DFT results

Q: What does r2SCAN+rVV10 give for P42/nmc tetragonal Hf0.5Zr0.5O2 containing 6.25% germanium and 6.25% titanium on the metal sites (fully relaxed Hf14Zr14Ge2Ti2O64 supercell, one special quasi-random structure) (remark: the cell is held, and may deform if free)?
A: The effective IR-active phonon frequency is 200 cm⁻¹.